Crystal	Space group	Case	Functional	Remark	Activation energy for C-vacancy-mediated diffusion at equilibrium under Mo-rich conditions, referenced to the most stable site [eV]	Activation energy for C-vacancy-mediated diffusion at equilibrium under C-rich conditions, referenced to the most stable site [eV]
hexagonal MoC	P-6m2	dissolved Pt, chemical potentials bounded by the elemental phases or spontaneous vacancy formation, competing compounds not considered	optB86b-vdW on r2SCAN geometries	the same calculation in r2SCAN missed its lab check; this route is in doubt	7.47	8.82